SnSi2Se6 in C2/c | HSE06 | theoretical band gap: 2.0 eV
KNaCuSi4O10 in P-1 | r2SCAN+U | number of 3p electrons per potassium atom in filled states: 6.0 | K 3p-band center vs. VBM (occupied states): -11.87 eV | number of 3d electrons per copper atom in filled states: 9.2 | Cu 3d-band center vs. VBM (occupied states): -2.82 eV | number of 3p electrons per silicon atom in filled states: 0.9 | Si 3p-band center vs. VBM (occupied states): -5.21 eV
Fe2NiIr in No. 47 | r2SCAN | DOS at the Fermi level: 0.70 per eV per atom
Si(NH3)2F4 in No. 14 | HSE06 | theoretical band gap: 8.9 eV
Ti2MnCu in No. 123 | r2SCAN | Ti magnetic moment: -0.88 μ_B | Mn magnetic moment: 2.62 μ_B | Cu magnetic moment: -0.09 μ_B
Fe2NiCu in No. 99 | r2SCAN | partial DOS of Fe 3d states at E_F per eV and Fe atom: 0.58 | partial DOS of Ni 3d states at E_F per eV and Ni atom: 0.72 | partial DOS of Cu 3d states at E_F per eV and Cu atom: 0.19
V5W2Mo in No. 139 | r2SCAN | shear modulus: 47.6 GPa | Young modulus: 133 GPa | Poisson ratio (ν): 0.40 | ρ: 10.6 g/cm^3 | inverse volume compressibility: 216 GPa | elastic anisotropy index Aᵁ: 1.3
Y2Ni3Sn5 in No. 36 | r2SCAN | number of 5p electrons per tin atom in filled states: 2.8 | DOS-weighted average of E − E_F over occupied Sn 5p states: -3.71 eV
ScPtSn in No. 190 | r2SCAN | optical absorption per unit volume of a small spherical particle in water between 400 and 700 nm: 12 μm²/μm³ | optical absorption per unit volume of a small spherical particle in water between 700 and 1350 nm: 3.3 μm²/μm³
Mg6AuBi2 in P-62m | r2SCAN | mean net atomic charge of Mg from Bader analysis: 1.50 e | mean net atomic charge of Au from Bader analysis: -4.21 e | mean net atomic charge of Bi from Bader analysis: -2.39 e
YScAu4Zn2 in No. 166 | r2SCAN | main component V_zz of the EFG tensor at Zn: 3.69 ×10²¹ V/m² | (V_xx − V_yy)/V_zz at the Zn site: 0.00 | absolute value of the nuclear quadrupole coupling constant of zinc: 10.9 MHz | highest pure quadrupole resonance frequency of zinc: 3.26 MHz
LiCeOTe in No. 129 | r2SCAN shifted to the HSE06 gap | n_∞: 2.20 | high-frequency dielectric constant: 4.83 | real part of the complex refractive index at 589 nm: 2.27 | long-wavelength birefringence: 0.067 | birefringence value (Δn) at λ = 589 nm: 0.077 | Abbe number: 23
Li2AgPuCl8 in No. 2 | r2SCAN+U | enthalpy of formation: -1.6 eV atom⁻¹
In3TaO7 in P-1 | GW (G0W0@r2SCAN) | theoretical band gap: 3.2 eV
V3Sn in Pm-3n | r2SCAN | interband contribution to ε_2 at 3 eV: 21 | interband contribution to ε_2 at 5 eV: 8.1
Tl3Cr2HfSe6 in No. 12 | r2SCAN | theoretical band gap: 0.0 eV
Sr2Ge3O8 in No. 14 | r2SCAN | mean net atomic charge of Sr from Bader analysis: 1.69 e | mean net atomic charge of Ge from Bader analysis: 2.44 e | mean net atomic charge of O from Bader analysis: -1.33 e
BaZnInSn2 in No. 119 | r2SCAN | shear modulus: 12.7 GPa | Young modulus: 34.7 GPa | Poisson ratio (ν): 0.36 | ρ: 6.33 g/cm^3 | inverse volume compressibility: 42.8 GPa | elastic anisotropy index Aᵁ: 3.9
rutile ZnF2 in P42/mnm | r2SCAN | shear modulus: 37.6 GPa | Young modulus: 102 GPa | Poisson ratio (ν): 0.36 | ρ: 4.96 g/cm^3 | inverse volume compressibility: 115 GPa | elastic anisotropy index Aᵁ: 2.0 [experimental value: shear modulus 39.4 GPa, Poisson's ratio 0.334 (rutile, 296 K, Hill average from single-crystal elastic constants, ultrasonic pulse), density 4.95 g/cm³ (rutile, 296 K, X-ray density), bulk modulus 105 GPa]
Na10O3Cl4 in No. 139 | r2SCAN | mean net atomic charge of Na from Bader analysis: 0.85 e | mean net atomic charge of O from Bader analysis: -1.61 e | mean net atomic charge of Cl from Bader analysis: -0.93 e
Ni(O2)F in No. 20 | r2SCAN+U | CIELAB lightness: 50 | CIELAB a*: 31 | CIE b*: 4 | C* value in CIELAB color space: 31
Cs2CeCo2O6 in R-3m | r2SCAN+U | number of 3d electrons per cobalt atom in filled states: 6.8 | Co 3d-band center vs. VBM (occupied states): -4.37 eV | number of 2p electrons per oxygen atom in filled states: 5.0 | O 2p-band center vs. VBM (occupied states): -1.98 eV
Rb2PuBr2Cl4 in No. 12 | r2SCAN+rVV10 | density-of-states mass of conduction electrons: 10 m₀ | N_c at 300 K: 8.5e+20 cm^-3 | separation between the lowest conduction band and the next one of the same spin: 0.26 eV | hole mass: 4.0 m₀ | DOS effective mass m*_DOS (holes): 5.0 m₀ | valence-band effective DOS at 300 K: 2.8e+20 cm^-3
EuAg5In in No. 62 | r2SCAN | real part of the dielectric function at 633 nm: -14 | imaginary part of the dielectric constant at a wavelength of 633 nm: 14